Computed values

| Compound | Symmetry | Theory | Plasma frequency [eV] | Rms Fermi velocity [×10⁵ m/s] | Resistivity times mean free path [×10⁻¹⁶ Ω m²] | Lowest plasma frequency [eV] | Highest plasma frequency [eV] | Resistivity times mean free path along best axis [×10⁻¹⁶ Ω m²] |
|---|---|---|---|---|---|---|---|---|
| LaAc2ThP4 | P2/m | r2SCAN+rVV10 | 3.40 | 7.10 | 30.3 | 3.32 | 3.46 | 29.2 |
| Ba8Ga2Sn | C2/m | r2SCAN | 1.09 | 2.15 | 97.3 | 1.01 | 1.15 | 86.4 |
| Y5Ni2Si | I4/mcm | r2SCAN | 2.02 | 2.04 | 26.9 | 1.95 | 2.14 | 25.7 |
| ordered RhSb0.5As0.5 | P21/m | r2SCAN | 3.12 | 3.72 | 21.2 | 2.66 | 3.55 | 16.6 |
| ordered ZnIn0.5Ga4.5 | P6/mmm | r2SCAN | 7.80 | 11.7 | 9.78 | 7.78 | 7.84 | 9.57 |
| La2Tc2Br | P63/mmc | r2SCAN+rVV10 | 2.03 | 3.11 | 38.4 | 0.58 | 2.46 | 26.7 |
| Sr2AgAu3Ge4 | P-4m2 | r2SCAN | 4.87 | 7.33 | 15.9 | 4.16 | 5.19 | 13.7 |
| Sc5Pd6Ag | Immm | r2SCAN | 4.74 | 4.99 | 11.6 | 4.54 | 4.86 | 11.1 |
| PtAg6Au8 | R-3 | r2SCAN | 5.36 | 8.55 | 15.8 | 5.06 | 5.50 | 15.4 |
| Nd2Ni2In | P4/mbm | r2SCAN | 3.57 | 4.07 | 16.7 | 3.21 | 4.19 | 13.2 |
| BaAg4In4 | P42/nmc | r2SCAN | 4.48 | 6.69 | 17.7 | 3.79 | 4.78 | 15.8 |
| K2CuTe2 | C2/m | r2SCAN+rVV10 | 2.23 | 4.78 | 49.0 | 0.18 | 3.79 | 17.0 |